DFT results

Br6In2NaTi in #2 was studied in r²SCAN+U+rVV10 shifted to the HSE06 gap, where its n (λ = 589 nm, E at 33° to b) equals 2.18, its real part of the refractive index at 589 nm with the electric field 18° off the a axis equals 2.20 and its principal index of refraction at λ = 589 nm with vibration direction 24° from c equals 2.27.
CRuSc2Sn in #123 was studied in r²SCAN, where its ħω_p (intraband, unscreened) equals 5.03 eV, its minimum principal-axis bare plasma energy ħω_p,min equals 4.73 eV, its lowest-energy plasmon equals 7.90 eV, its solar absorptivity of the opaque material equals 45 %, its T_lum (film thickness 10 nm) equals 32 % and its spectral width of the indefinite-permittivity range equals 0.00 eV.
Within r²SCAN, Au6BaSr5 in #65 is found to have an absorption cross section per unit volume of a small sphere in water from 400 to 700 nm of 35 μm²/μm³ and an absorption cross section per unit volume of a small sphere in water from 700 to 1350 nm of 11 μm²/μm³.
Within r²SCAN+rVV10, AsBaBiPt in #63 is found to have a magnitude of C_Q(Bi) of 793 MHz, a highest nuclear quadrupole resonance frequency of bismuth of 132 MHz, a V_zz at the As nucleus of -8.38 ×10²¹ V/m², an arsenic electric field gradient (EFG) asymmetry parameter of 0.00, a magnitude of C_Q(As) of 63.0 MHz and a highest nuclear quadrupole resonance frequency of arsenic of 31.5 MHz.